DFT results

We ran HSE06 on monoclinic CCrK3O7P (space group P21/m) and found that its theoretical least direct gap is 4.10 eV.
When trigonal PdPt3S6Tl2 (space group P-3m1) is calculated with HSE06, the theoretical least direct gap is 0.84 eV, the theoretical band gap with spin-orbit coupling is 0.71 eV and the theoretical least direct gap with spin-orbit coupling is 0.76 eV.
We ran HSE06 on rock-salt calcium monosulfide (space group Fm-3m) and found that its theoretical least direct gap is 4.32 eV and its theoretical band gap with spin-orbit coupling is 3.38 eV. When CaS (Fm-3m) is measured, the smallest direct gap is 5.3 eV and the band gap is 4.41 eV.
When monoclinic Cl8HfSr2 (space group C2/m) is calculated with HSE06, the theoretical least direct gap is 5.15 eV, the theoretical band gap with spin-orbit coupling is 5.09 eV and the theoretical least direct gap with spin-orbit coupling is 5.12 eV.
When monoclinic (C2H10N2)Br2 (space group C2/m) is calculated with HSE06, the theoretical least direct gap is 5.97 eV and the theoretical band gap with spin-orbit coupling is 5.81 eV.
When perovskite iron titanium trioxide is calculated with HSE06, the theoretical least direct gap is 2.03 eV.
We ran HSE06 on monoclinic C7H5AgN4 (space group P21/c) and found that its theoretical least direct gap is 4.38 eV and its theoretical band gap with spin-orbit coupling is 4.18 eV.
We ran HSE06 on rhombohedral Br6CdK2Sn (space group R3) and found that its theoretical least direct gap is 3.06 eV, its theoretical band gap with spin-orbit coupling is 2.48 eV and its theoretical least direct gap with spin-orbit coupling is 3.01 eV.
We ran HSE06 on rhombohedral Cl6Cs2LiSc (space group R-3m) and found that its theoretical least direct gap is 5.41 eV and its theoretical band gap with spin-orbit coupling is 5.40 eV.
When LiBaAlBi2 (space group I-4m2) is calculated with HSE06, the theoretical least direct gap is 0.30 eV and the theoretical band gap with spin-orbit coupling is 0.00 eV.
We ran HSE06 on tetragonal Fe2O3Pr2S2 (space group I4/mmm) (remark: 4f levels left out) and found that its theoretical least direct gap is 3.05 eV.
When tetragonal Br10Cs4Ge3 (space group I4/mmm) is calculated with r²SCAN+rVV10, the theoretical least direct gap is 0.92 eV.